Simulation summary

formula; space group; system; method; remark; result
Ca2AlO4; I4/mmm; Zn substituting for Al, 1 in 5; hybrid DFT (HSE06); doubtful: the cell isn't fully relaxed; substitutional energy 5.65 eV
orthorhombic ordered ScTiSi0.5Ge0.5; #74; -; DFT-PBEsol; -; "D(E) averaged from about 0.4 eV below to about 0.4 eV above E_F 0.909 states/eV per atom; alloy formation enthalpy from the P4/nmm parent compounds ScTiSi and ScTiGe 0.157 meV/atom"
Cu3AsS4; I-42m; Ge substituting for As, 1 in 4; DFT-PBEsol; -; D(E) averaged from about 0.4 eV below to about 0.4 eV above E_F 0.322 states/eV per atom
SrCuO2; -; film, in (100) orientation,, thickness ≈ 9 Å, Co substituted for the outermost Cu; DFT-PBEsol; -; work function φ 2.91 eV
monoclinic Ba2SrReO6; #12; (010)-oriented surface, 6.0-Å-thick slab; DFT-PBEsol; -; surface formation energy 0.78 J/m2
monoclinic FeCo4Ge; #12; (100)-oriented surface, 14.9-Å-thick slab; DFT (r2SCAN); -; magnetic moment 1.50 Bohr magnetons per atom
monoclinic ZrTaW2C4; #11; -; DFT-PBEsol; -; min. optical phonon freq. at Γ (imag. as negative) 73.20 cm^-1
rhombohedral Ag2RhCl6; #148; -; r2SCAN+D3(BJ)-ATM+SOC; -; computed energy band gap 0.00 eV
tetragonal NiAu2Zn; #99; (110)-oriented surface, 6.0-Å-thick slab; DFT-PBEsol; -; work function φ 5.03 eV
Ru3PtAl4; R-3m; -; PET-MAD-S 1.6 (machine-learned potential); -; "G_VRH 118.7 GPa; Hill-averaged Young's modulus 297.9 GPa; C11 362.2 GPa; C12 125.4 GPa; C13 119.4 GPa; C33 368.9 GPa"
rhombohedral NaLi4NBr2; #166; -; r2SCAN+D3(BJ)-ATM; -; electron effective mass 0.34 m_0
Sc4CNO2; I4/mmm; (100) surface, 4.5 Å film; SevenNet-0 (machine-learned potential); -; surface formation energy 0.92 J/m2
orthorhombic SrPd2Sb; #62; (010)-oriented surface, 10.6-Å-thick slab; DFT (LDA); -; D(E) averaged from about 0.2 eV below to about 0.2 eV above E_F 0.375 states/eV per atom
tetragonal CaMg2Au3; #123; -; DFT-PBEsol; -; D(E) averaged from about 0.4 eV below to about 0.4 eV above E_F 0.372 states/eV per atom
tetragonal ordered Zr0.8Ti0.2N; #87; neutral vacancy on the zirconium sublattice, 30-atom cell, chemical potentials of the pure elements; DFT-PBEsol; doubtful; E_form 3.28 eV
In2GaSb3; C2/m; Zn substituting for Ga, 1 in 4; hybrid DFT (HSE06); -; D(E) averaged from about 0.4 eV below to about 0.4 eV above E_F 0.302 states/eV per atom